[DFT-r2SCAN] YFe5P3 in #62: total magnetic moment per atom = 0.00 μB per atom
[r²SCAN+rVV10] GeMo2O7 in #4 (remark: the magnetic order is undecided): total magnetic moment per atom = 0.00 μB per atom
[DFT-HSE06] NaCl-type magnesium telluride: calculated electronic band gap = 1.08 eV; vs experiment: MgTe (phase not stated): band gap = 3.49 eV
[DFT-r2SCAN] VCr2B4 in #71: mass per unit volume = 5.76 g/cm³, cohesive energy = 5.78 eV/atom, density of states at the Fermi energy = 0.599 per eV per atom
[DFT-r2SCAN] Hf3Co4Al in #123: total magnetic moment per atom = 0.38 μB per atom
[DFT-r2SCAN] LiLaGe in #186, (11-20) face: surface formation energy = 0.91 J/m²
[DFT-r2SCAN] Nb3Fe2Pd in #227 (remark: the magnetic order is undecided): maximum on-site magnetic moment = 2.70 Bohr magnetons, μ_0M_s = 0.43 T, spin polarization ratio at the Fermi energy (absolute value) = 5 %, energy gain of the FM state over the most stable alternative spin configuration = 2 meV per magnetic atom
[r²SCAN+rVV10] TiO2 in P63/mmc: ΔE_f = -2.71 eV/atom; vs experiment: TiO2 (rutile, P42/mnm): formation enthalpy = -944 kJ/mol (298 K)